Relaxed structures from a DFT study of interstitial Ag near the interface of amorphous HfO2 on amorphous InGaZn4O7

They can include metastable forms and reference structures, such as a clean host or a free molecule. Learned potentials proposed many of the starting structures, and made any amorphous part.

A periodic cell (AgGa11Hf40In11O157Zn44, charge +4, net moment 1 μB), relaxed in r2SCAN:
264
Lattice="11 0 0 0 11 0 0 0 26.5684" pbc="T T T"
O 7.523 8.923 0.137
O 4.814 8.429 0.257
O 2.946 6.577 0.593
O 10.731 7.016 0.675
In 1.583 2.634 0.771
Ag 6.724 7.25 0.839
Zn 9.192 5.607 1.052
O 9.802 9.616 1.089
Zn 0.216 10.901 1.073
Zn 5.995 1.738 1.32
O 5.988 5.443 1.348
O 1.98 10.024 1.276
O 1.345 4.582 1.428
Zn 2.947 8.414 1.407
O 5.412 10.774 1.498
In 7.935 10.505 1.605
Zn 3.468 0.118 1.949
O 10.939 1.696 1.973
Zn 4.239 5.993 1.977
Zn 10.121 8.083 2.325
O 7.825 1.447 2.365
O 2.713 1.868 2.38
O 8.93 4.202 2.427
O 8.45 6.947 2.381
O 5.46 3.14 2.557
Ga 9.346 2.391 2.696
Zn 6.874 4.365 2.737
O 4.162 7.764 2.901
Zn 5.346 9.206 2.916
Zn 1.427 5.187 3.217
Zn 1.04 1.865 3.645
O 3.431 5.392 3.641
O 7.072 9.887 3.552
In 3.76 3.217 3.713
O 0.077 6.565 3.651
O 4.082 10.574 3.903
O 10.226 9.202 4.016
In 9.01 5.817 4.162
Zn 5.874 0.381 4.349
O 1.724 3.533 4.392
O 9.962 1.957 4.455
O 7.149 4.865 4.596
O 2.193 8.405 4.581
Zn 10.217 0.035 4.748
Ga 3.563 7.006 4.699
Ga 0.422 7.982 4.814
Zn 8.225 9.005 4.865
O 1.333 0.368 5.044
O 5.039 2.1 5.027
Ga 2.799 10.084 5.111
Zn 6.395 3.38 5.528
O 8.264 7.256 5.63
O 5.082 7.438 5.655
O 10.051 5.016 5.828
Zn 1.064 4.714 5.89
Zn 9.588 3.116 6.093
Zn 6.509 6.172 6.121
O 8.935 10.437 6.118
O 2.42 6.126 6.222
O 6.09 10.884 6.302
Ga 1.225 1.426 6.615
O 0.099 7.922 6.604
O 7.806 2.466 6.723
Zn 4.706 1.29 6.768
Zn 5.369 9.027 6.75
O 3.389 9.63 6.827
O 0.485 3.067 6.893
O 5.367 4.548 6.853
Ga 7.723 0.567 6.966
In 9.461 6.612 7.35
O 2.875 1.21 7.39
Zn 10.33 9.605 7.444
Zn 3.719 5.306 7.506
O 0.077 0.411 7.648
Zn 1.942 7.63 7.622
O 7.623 5.578 7.931
O 6.363 8.381 8.328
In 6.584 3.696 8.437
Ga 2.694 10.512 8.434
O 5.265 2.04 8.477
Zn 0.661 3.917 8.716
O 10.719 5.609 8.712
O 9.415 8.428 8.744
O 1.408 9.184 8.734
O 7.72 0.313 8.758
O 3.469 6.941 8.83
O 2.627 4.19 8.868
Zn 3.332 2.393 9.194
Ga 0.246 0.968 9.418
Zn 4.651 8.388 9.435
In 6.756 6.5 9.598
O 4.202 10.277 9.578
Zn 5.741 0.6 9.665
O 2.05 0.799 9.806
O 10.706 2.641 9.814
In 7.735 9.389 9.802
O 5.353 4.935 9.997
In 10.981 8.987 10.337
Zn 8.283 1.389 10.432
O 7.377 3.158 10.405
O 10.121 10.913 10.368
In 3.289 5.542 10.454
Ga 10.319 5.944 10.456
O 8.459 6.154 10.847
O 6.066 8.033 10.843
O 4.096 2.115 11.01
O 0.605 7.133 11.012
O 6.917 0.007 11.098
Zn 5.579 3.389 11.356
In 3.323 0.002 11.512
O 8.976 8.907 11.515
Zn 8.44 4.303 11.623
O 10.435 4.583 11.717
Zn 10.8 2.656 11.775
O 1.576 9.806 11.911
O 2.297 4.6 12.078
O 3.715 6.912 12.094
Zn 2.068 7.966 12.176
O 9.107 1.626 12.279
Zn 9.453 10.664 12.262
Zn 2.765 2.675 12.403
Zn 8.3 7.405 12.511
Ga 5.174 7.971 12.554
O 4.706 9.758 12.59
Zn 6.377 10.796 12.939
O 1.024 1.823 12.998
Zn 0.588 5.45 13.07
O 5.14 4.03 13.156
O 3.713 0.979 13.429
O 6.555 7.06 13.407
O 8.178 4.12 13.549
Zn 3.486 5.13 13.618
Zn 1.051 10.886 13.697
O 6.54 1.624 13.769
Ga 8.266 2.282 13.833
O 9.537 6.663 13.84
O 1.35 7.152 13.78
Zn 6.475 5.116 13.949
O 10.205 10.017 13.944
Zn 10.684 8.138 14.303
O 7.138 9.615 14.326
O 2.956 3.228 14.417
O 10.939 4.264 14.624
Zn 4.095 10.295 14.585
Hf 4.81 2.247 14.668
O 4.52 8.219 14.732
O 2.199 9.794 14.886
Hf 1.141 2.695 14.994
O 9.286 1.522 15.167
Hf 9.265 5.249 15.272
O 3.079 5.8 15.429
Hf 2.582 7.766 15.368
Hf 8.707 10.327 15.398
Hf 6.521 7.854 15.522
O 7.259 5.908 15.6
O 0.945 0.89 15.708
O 4.759 0.687 16.005
O 5.114 3.788 16.021
O 0.574 8.132 16.129
O 8.55 8.355 16.104
O 8.184 3.759 16.212
O 7.508 0.466 16.559
O 1.85 3.323 16.83
O 10.168 10.132 16.873
Hf 1.32 10.26 16.893
O 5.353 6.534 17.006
O 5.893 9.07 17.04
Hf 3.395 4.661 17.084
O 9.824 5.947 17.083
Hf 8.719 2.073 17.165
O 2.887 8.734 17.161
Hf 6.58 4.708 17.341
Hf 10.151 7.91 17.541
Hf 5.809 0.045 17.664
O 10.223 3.353 18.113
O 1.996 0.622 18.166
O 10.163 0.879 18.23
Hf 4.452 7.902 18.172
O 7.245 2.834 18.309
O 2.949 6.201 18.358
Hf 0.978 2.259 18.502
O 4.873 4.255 18.485
O 7.681 5.821 18.737
O 0.442 9.225 18.696
O 8.754 8.581 18.923
O 7.447 0.193 19.028
O 4.652 9.865 18.962
O 5.095 1.467 19.215
Hf 9.557 5.049 19.171
O 0.169 6.626 19.215
O 2.282 3.755 19.25
Hf 9.277 10.505 19.616
O 5.561 7.342 19.825
Hf 4.167 3.209 20.065
Hf 1.811 5.635 20.066
Hf 7.613 7.548 20.21
Hf 7.18 1.95 20.263
O 8.612 3.615 20.403
O 0.567 1.937 20.495
Hf 1.084 8.823 20.492
Hf 4.351 10.957 20.573
O 2.673 7.505 20.681
O 8.968 1.118 20.779
O 10.906 4.606 20.786
O 2.39 10.3 20.756
O 8.978 6.341 20.894
O 5.892 3.389 21.074
O 10.815 10.319 21.106
O 3.32 1.669 21.168
O 3.496 4.904 21.258
O 8.333 9.459 21.315
O 6.164 0.484 21.444
Hf 9.974 2.715 21.574
Hf 4.638 7.322 21.674
O 4.773 9.371 21.818
Hf 1.558 0.795 21.908
O 6.731 7.839 22.118
O 10.89 7.895 22.119
Hf 10.191 5.832 22.417
O 1.354 5.853 22.393
Hf 6.66 9.931 22.617
O 7.862 2.481 22.676
O 5.637 5.829 22.734
O 1.596 3.017 22.852
Hf 6.492 3.999 22.917
O 10.784 1.091 23.047
Hf 9.965 9.813 22.962
O 1.327 9.674 23.138
Hf 2.816 4.473 23.153
O 10.24 3.916 23.273
O 8.2 5.428 23.3
O 3.536 7.425 23.37
Hf 1.483 7.628 23.538
O 4.568 3.381 23.58
O 8.293 10.811 23.598
O 2.522 0.788 23.777
Hf 7.058 6.955 24.013
O 8.719 8.217 23.975
O 5.744 0.57 24.25
O 5.931 8.792 24.4
Hf 0.381 2.506 24.539
Hf 7.78 1.507 24.583
O 10.964 6.776 24.641
Hf 4.063 1.788 24.8
O 2.499 5.699 24.807
O 7.072 3.527 24.927
Zn 9.014 4.305 24.942
O 10.681 9.64 24.983
Hf 1.818 10.4 25.099
O 9.47 2.18 25.24
O 5.629 6.08 25.312
O 2.354 2.968 25.39
Hf 3.962 7.196 25.388
O 2.22 8.414 25.36
O 10.944 4.193 25.818
Hf 9.6 8.188 25.834
O 3.737 10.927 25.842
O 8.383 6.316 25.929
Hf 5.674 10.181 25.926
O 0.849 0.958 26.047
Zn 5.772 4.294 26.204
Hf 1.085 5.771 26.33
O 7.248 0.496 26.356
O 4.958 2.548 26.427

A periodic cell (AgGa11Hf40In11O157Zn44, charge +3), relaxed in r2SCAN:
264
Lattice="11 0 0 0 11 0 0 0 26.5684" pbc="T T T"
O 4.686 8.401 0.172
O 2.876 6.403 0.582
O 0.26 7.415 0.597
Zn 5.649 1.588 0.994
In 1.1 2.583 0.971
O 1.954 10.03 1.027
O 9.707 9.449 1.115
Zn 0.097 10.738 1.078
Zn 2.726 8.295 1.249
O 5.754 4.998 1.356
Zn 9.574 5.001 1.417
O 5.251 10.654 1.429
O 0.627 4.601 1.552
In 7.845 10.295 1.621
Ag 6.765 7.068 1.748
Zn 3.337 0.092 1.948
Zn 4.285 6.048 1.959
O 10.702 1.417 2.152
O 2.535 1.87 2.338
Zn 10.308 7.889 2.299
O 8.891 6.542 2.425
O 8.699 3.734 2.631
O 5.501 2.466 2.702
Zn 6.711 4.04 2.72
O 3.87 7.778 2.861
Zn 5.181 9.174 2.97
O 7.766 0.807 3.091
Ga 9.136 2.015 3.057
Zn 1.456 5.181 3.179
O 7.096 9.037 3.159
O 3.437 5.321 3.601
In 3.69 3.165 3.667
Zn 0.945 1.825 3.752
O 0.232 6.527 3.806
O 4.086 10.684 3.843
Zn 5.857 0.877 4.039
O 10.249 9.123 4.013
In 8.931 5.67 4.267
O 1.654 3.517 4.36
O 6.96 4.836 4.521
O 10.021 1.833 4.708
Ga 3.454 7.005 4.68
Zn 8.219 8.893 4.741
O 2.202 8.489 4.795
Zn 10.239 10.891 4.829
Ga 0.445 7.975 4.891
O 1.365 0.36 5.1
Ga 2.874 10.168 5.129
O 4.806 2.286 5.207
O 5.014 7.53 5.522
Zn 6.271 3.443 5.648
O 8.172 7.171 5.672
Zn 1.015 4.707 5.841
O 9.987 4.962 5.901
Zn 6.39 6.238 5.975
O 6.132 10.959 5.983
O 8.867 10.292 6.099
O 2.382 6.092 6.206
Zn 9.57 3.071 6.258
Ga 1.181 1.445 6.642
Zn 5.465 9.101 6.612
Zn 4.632 1.108 6.748
O 7.757 2.462 6.725
O 0.029 7.883 6.662
O 3.626 9.961 6.817
Ga 7.68 0.534 6.855
O 0.486 3.102 6.94
O 5.423 4.736 6.954
In 9.411 6.587 7.385
O 2.797 1.296 7.479
Zn 3.682 5.326 7.506
Zn 10.271 9.598 7.459
O 10.976 0.442 7.631
Zn 1.717 7.452 7.783
O 7.767 5.452 8.122
O 6.333 8.372 8.233
O 5.252 2.026 8.415
Ga 2.684 10.541 8.448
In 6.589 3.672 8.471
O 7.638 0.275 8.664
Zn 0.687 3.962 8.74
O 10.868 5.732 8.711
O 1.387 9.213 8.678
O 3.389 6.946 8.834
O 9.386 8.415 8.768
O 2.646 4.21 8.888
Zn 3.337 2.401 9.17
Zn 4.634 8.384 9.319
Ga 0.219 0.999 9.399
Zn 5.727 0.596 9.617
In 6.777 6.476 9.614
O 4.185 10.274 9.588
O 1.999 0.781 9.843
O 10.697 2.679 9.801
In 7.699 9.383 9.759
O 5.364 4.929 10.04
In 10.967 9.044 10.345
O 10.052 10.955 10.319
Zn 8.278 1.369 10.396
O 7.38 3.133 10.43
In 3.316 5.537 10.469
Ga 10.338 5.989 10.455
O 6.052 8.05 10.764
O 8.487 6.173 10.883
O 4.087 2.118 10.991
O 0.6 7.198 11.012
O 6.91 0.02 11.06
Zn 5.588 3.361 11.376
In 3.314 0.008 11.506
O 8.944 8.928 11.484
Zn 8.465 4.309 11.617
O 10.467 4.61 11.7
Zn 10.803 2.671 11.765
O 1.561 9.821 11.896
O 2.319 4.605 12.095
O 3.727 6.928 12.068
Zn 2.085 7.988 12.157
Zn 9.398 10.682 12.229
O 9.108 1.646 12.268
Zn 2.771 2.677 12.405
Zn 8.331 7.436 12.533
Ga 5.191 7.984 12.49
O 4.707 9.761 12.564
Zn 6.376 10.806 12.911
O 1.029 1.868 12.995
Zn 0.598 5.449 13.082
O 5.156 4.025 13.167
O 3.728 0.982 13.421
O 6.547 7.061 13.361
O 8.207 4.14 13.548
Zn 3.512 5.134 13.618
O 1.379 7.144 13.744
Zn 1.025 10.923 13.693
O 6.558 1.631 13.759
Ga 8.282 2.306 13.827
Zn 6.506 5.12 13.93
O 9.542 6.707 13.882
O 10.201 10.02 13.857
Zn 10.744 8.169 14.288
O 7.144 9.606 14.263
O 2.98 3.228 14.441
Zn 4.071 10.28 14.572
Hf 4.828 2.243 14.67
O 10.95 4.306 14.652
O 4.502 8.235 14.73
O 2.165 9.77 14.864
Hf 1.16 2.734 15.017
O 9.3 1.552 15.165
Hf 9.285 5.296 15.329
Hf 8.724 10.357 15.347
O 3.106 5.788 15.42
Hf 2.555 7.745 15.376
Hf 6.488 7.865 15.476
O 0.972 0.906 15.641
O 7.253 5.92 15.584
O 4.764 0.682 15.993
O 5.146 3.775 16.038
O 0.615 7.967 16.125
O 8.44 8.379 16.102
O 8.212 3.802 16.245
O 7.531 0.478 16.55
O 10.23 10.035 16.598
O 1.847 3.338 16.868
Hf 1.288 10.286 16.855
O 5.35 6.517 17.004
O 5.864 9.079 17
Hf 3.413 4.652 17.078
O 9.791 6.043 17.138
Hf 8.752 2.079 17.179
O 2.858 8.75 17.173
Hf 6.588 4.718 17.343
Hf 10.048 8.06 17.408
Hf 5.826 0.041 17.641
O 1.922 0.668 18.133
O 10.25 3.517 18.105
Hf 4.442 7.912 18.139
O 10.118 1.028 18.32
O 7.234 2.823 18.294
O 2.948 6.18 18.335
O 4.877 4.232 18.511
Hf 0.897 2.281 18.554
O 0.294 9.373 18.626
O 7.682 5.835 18.791
O 8.752 8.638 18.944
O 4.66 9.863 18.928
O 7.445 0.193 19.021
O 5.053 1.464 19.21
Hf 9.579 5.099 19.21
O 2.275 3.717 19.344
O 0.269 6.789 19.376
Hf 9.338 10.592 19.59
O 5.601 7.381 19.767
Hf 4.174 3.188 20.084
Hf 1.84 5.634 20.082
Hf 7.171 1.946 20.212
Hf 7.643 7.551 20.195
Hf 1.015 8.715 20.336
O 8.579 3.627 20.407
Hf 4.315 10.913 20.545
O 0.568 1.941 20.577
O 2.713 7.551 20.639
O 2.351 10.253 20.648
O 8.928 1.125 20.836
O 10.89 4.62 20.808
O 8.985 6.371 20.998
O 5.894 3.308 21.141
O 10.851 10.287 21.084
O 3.615 5.027 21.157
O 3.327 1.595 21.292
O 6.144 0.484 21.408
O 8.379 9.503 21.372
Hf 9.929 2.745 21.596
Hf 4.673 7.298 21.586
O 4.732 9.374 21.822
Hf 1.524 0.67 21.863
O 6.727 7.903 22.067
O 10.981 7.956 22.092
O 1.395 5.909 22.308
Hf 10.243 5.896 22.514
O 5.767 5.809 22.569
Hf 6.657 9.978 22.587
O 7.969 2.495 22.805
Hf 9.929 9.747 22.915
O 10.729 1.059 22.986
O 1.759 3.218 23.017
Hf 6.533 3.987 22.973
Hf 2.963 4.68 23.089
O 1.489 9.786 23.159
O 10.332 3.927 23.329
O 3.604 7.171 23.312
Hf 1.626 7.724 23.434
O 8.191 5.367 23.501
O 4.582 3.419 23.568
O 8.29 10.723 23.706
O 8.904 7.994 23.819
Hf 7.04 7.027 23.936
O 2.246 1.055 23.973
O 5.838 0.551 24.177
O 5.873 8.767 24.3
Hf 0.458 2.384 24.414
Hf 4.179 1.635 24.516
O 0.143 6.75 24.513
Hf 7.878 1.476 24.655
O 2.547 5.603 24.841
O 10.714 9.579 24.949
O 6.949 3.344 24.999
Zn 8.977 4.226 24.974
O 5.656 5.971 25.172
O 2.33 8.386 25.246
Hf 1.797 10.378 25.203
O 9.547 2.308 25.321
Hf 3.991 7.061 25.419
O 3.769 10.843 25.578
O 1.155 3.674 25.798
Hf 9.79 8.009 25.805
Hf 5.608 10.019 25.914
O 0.805 0.959 26.126
O 4.526 2.512 26.242
Zn 5.639 4.225 26.158
O 9.752 5.511 26.172
Hf 1.008 5.709 26.246
O 7.717 7.61 26.155
O 7.585 9.083 26.261
O 7.14 0.586 26.505

A periodic cell (AgGa11Hf40In11O157Zn44, charge +2, net moment 1 μB), relaxed in r2SCAN:
264
Lattice="11 0 0 0 11 0 0 0 26.5684" pbc="T T T"
O 7.596 8.703 0.008
O 4.588 8.546 0.1
O 2.985 6.471 0.531
O 10.807 7.012 0.586
In 1.401 2.729 0.795
Ag 6.963 6.878 0.92
O 9.852 9.507 1.086
O 1.952 10.054 1.145
Zn 0.16 10.882 1.074
Zn 6.159 1.596 1.248
Zn 2.925 8.411 1.231
Zn 9.882 5.319 1.4
O 5.416 10.698 1.439
O 0.923 4.695 1.485
O 5.947 5.093 1.502
In 7.933 10.263 1.525
Zn 3.469 0.189 1.737
Zn 4.345 6.09 1.908
O 10.949 1.632 2.034
O 2.703 1.952 2.298
Zn 10.207 8.028 2.329
O 7.918 1.191 2.369
O 8.711 6.711 2.356
O 8.927 4 2.555
Ga 9.336 2.214 2.793
Zn 6.881 4.056 2.818
O 4.076 7.817 2.853
Zn 5.324 9.256 2.935
O 5.642 2.523 2.958
Zn 1.508 5.257 3.205
O 7.181 9.45 3.321
O 3.491 5.397 3.584
Zn 1.083 1.86 3.656
In 3.737 3.246 3.68
O 0.157 6.589 3.693
O 4.077 10.695 3.804
O 10.286 9.191 4.033
Zn 5.62 0.895 4.196
In 8.936 5.764 4.209
O 1.68 3.578 4.335
O 9.972 1.886 4.547
O 7.059 4.823 4.617
Ga 3.573 7.055 4.642
O 2.241 8.477 4.722
Zn 8.231 8.965 4.813
Zn 10.229 10.984 4.771
Ga 0.472 7.994 4.851
O 1.373 0.415 5.061
Ga 2.863 10.186 5.073
O 4.654 2.345 5.337
Zn 6.22 3.43 5.64
O 5.071 7.506 5.608
O 8.22 7.229 5.665
Zn 1.029 4.715 5.845
O 10.013 5.012 5.84
O 6.124 0.018 6.017
Zn 9.546 3.115 6.111
Zn 6.473 6.227 6.122
O 8.904 10.389 6.109
O 2.387 6.113 6.196
Ga 1.185 1.456 6.629
O 0.069 7.901 6.626
Zn 5.452 9.13 6.63
O 7.758 2.5 6.719
Zn 4.602 1.114 6.833
O 3.599 9.987 6.781
Ga 7.691 0.589 6.88
O 0.45 3.099 6.891
O 5.394 4.705 6.965
In 9.441 6.605 7.365
Zn 10.29 9.61 7.435
O 2.766 1.305 7.529
Zn 3.668 5.319 7.496
O 0.02 0.43 7.637
Zn 1.79 7.493 7.715
O 7.685 5.548 8.026
O 6.341 8.428 8.247
O 5.252 2.03 8.463
In 6.584 3.685 8.465
Ga 2.673 10.548 8.456
O 7.652 0.302 8.681
Zn 0.658 3.931 8.711
O 10.8 5.674 8.706
O 9.408 8.425 8.741
O 1.408 9.197 8.674
O 3.414 6.947 8.826
O 2.617 4.208 8.881
Zn 3.323 2.411 9.207
Zn 4.646 8.39 9.345
Ga 0.223 0.978 9.41
In 6.774 6.478 9.638
O 4.182 10.277 9.581
Zn 5.722 0.604 9.666
O 10.685 2.655 9.796
In 7.716 9.391 9.754
O 1.995 0.765 9.882
O 5.359 4.926 10.035
In 10.981 9.014 10.337
O 10.06 10.923 10.321
Zn 8.281 1.373 10.404
O 7.386 3.144 10.415
In 3.301 5.541 10.46
Ga 10.338 5.958 10.459
O 6.05 8.042 10.783
O 8.485 6.147 10.874
O 4.096 2.102 11.005
O 0.618 7.161 10.986
O 6.924 0.006 11.073
Zn 5.588 3.364 11.372
O 8.953 8.895 11.472
In 3.308 10.98 11.523
Zn 8.461 4.295 11.637
O 10.464 4.585 11.707
Zn 10.796 2.649 11.765
O 1.557 9.782 11.891
O 2.313 4.586 12.075
O 3.731 6.911 12.069
Zn 2.08 7.955 12.176
Zn 9.405 10.653 12.234
O 9.104 1.622 12.274
Zn 2.762 2.656 12.4
Ga 5.19 7.962 12.535
Zn 8.336 7.423 12.55
O 4.72 9.745 12.558
Zn 6.389 10.78 12.929
O 1.025 1.825 12.972
Zn 0.585 5.429 13.099
O 5.153 4.007 13.159
O 3.718 0.943 13.428
O 6.564 7.033 13.371
O 8.198 4.108 13.552
Zn 3.504 5.105 13.602
Zn 1.028 10.874 13.7
O 6.555 1.611 13.764
O 1.387 7.112 13.759
Ga 8.285 2.275 13.852
Zn 6.496 5.095 13.945
O 9.56 6.665 13.875
O 10.204 9.974 13.857
Zn 10.753 8.128 14.33
O 7.165 9.584 14.271
O 2.962 3.194 14.413
O 10.937 4.264 14.643
Zn 4.081 10.253 14.587
Hf 4.82 2.215 14.668
O 4.527 8.21 14.71
O 2.181 9.713 14.852
Hf 1.141 2.684 14.999
O 9.316 1.516 15.175
Hf 9.279 5.259 15.337
O 3.119 5.752 15.399
Hf 2.582 7.709 15.402
Hf 8.743 10.314 15.368
Hf 6.497 7.836 15.522
O 0.995 0.846 15.612
O 7.256 5.888 15.59
O 4.774 0.662 16.003
O 5.125 3.752 16.009
O 8.468 8.334 16.104
O 8.201 3.755 16.229
O 0.647 7.915 16.15
O 7.544 0.436 16.559
O 10.267 9.98 16.603
O 1.84 3.282 16.828
Hf 1.318 10.255 16.865
O 5.367 6.542 17.004
O 5.88 9.067 17.033
Hf 3.392 4.604 17.058
O 9.8 6.01 17.136
Hf 8.739 2.05 17.213
O 2.892 8.752 17.172
Hf 6.585 4.686 17.348
Hf 10.089 8.024 17.453
Hf 5.841 0.03 17.667
O 10.263 3.474 18.047
O 1.94 0.652 18.121
Hf 4.444 7.889 18.196
O 10.128 0.993 18.319
O 7.238 2.825 18.316
O 2.955 6.174 18.27
Hf 0.897 2.258 18.548
O 4.864 4.221 18.463
O 7.662 5.788 18.747
O 0.329 9.374 18.658
O 8.744 8.642 18.909
O 7.464 0.228 19.036
O 4.67 9.862 18.956
O 5.085 1.451 19.223
Hf 9.553 5.057 19.164
O 2.29 3.744 19.261
O 0.305 6.816 19.331
Hf 9.345 10.57 19.599
O 5.583 7.324 19.819
Hf 4.165 3.171 20.044
Hf 1.862 5.662 20.031
Hf 7.633 7.57 20.209
Hf 7.188 1.934 20.303
O 8.646 3.582 20.367
Hf 1.042 8.737 20.378
O 2.76 7.541 20.542
O 0.584 1.932 20.552
Hf 4.345 10.929 20.576
O 10.932 4.62 20.747
O 9.048 6.383 20.837
O 2.385 10.243 20.753
O 8.958 1.086 20.872
O 5.889 3.42 21.053
O 10.836 10.29 21.101
O 3.309 1.638 21.194
O 3.589 4.974 21.191
O 8.307 9.427 21.309
O 6.162 0.465 21.461
Hf 9.981 2.707 21.593
Hf 4.659 7.287 21.679
O 4.831 9.341 21.762
Hf 1.558 0.717 21.928
O 6.726 7.714 22.1
O 10.91 7.94 22.097
O 1.416 5.925 22.288
Hf 10.251 5.844 22.369
Hf 6.683 9.864 22.586
O 7.806 2.477 22.666
O 1.617 3.129 22.908
Hf 6.478 4.013 22.917
O 10.769 1.126 23.031
Hf 9.957 9.811 22.968
Hf 2.916 4.529 23.077
O 8.045 5.407 23.078
O 5.387 5.859 23.071
O 1.317 9.762 23.189
O 10.208 3.971 23.256
O 3.493 7.679 23.294
Hf 1.488 7.703 23.495
O 4.542 3.326 23.571
O 8.274 10.813 23.591
O 2.403 0.88 23.87
O 8.732 8.214 23.883
Hf 7.144 6.911 24.095
O 5.712 0.562 24.287
O 5.888 8.721 24.358
Hf 0.441 2.495 24.519
O 0.026 6.684 24.529
Hf 7.763 1.506 24.575
O 2.619 5.735 24.688
Hf 4.034 1.816 24.879
O 7.022 3.527 24.898
Zn 9.034 4.352 24.953
O 10.649 9.581 24.974
O 9.449 2.275 25.187
Hf 4.069 7.25 25.246
Hf 1.774 10.396 25.186
O 2.143 8.341 25.379
O 2.394 2.967 25.539
O 5.765 6.179 25.615
O 8.53 6.205 25.622
O 0.08 4.165 25.785
Hf 9.555 8.095 25.821
Hf 5.65 10.136 25.887
O 3.703 10.97 25.861
O 0.755 0.969 26.052
Zn 5.806 4.258 26.249
Hf 1.166 5.831 26.18
O 7.285 0.426 26.341
O 5.013 2.503 26.516
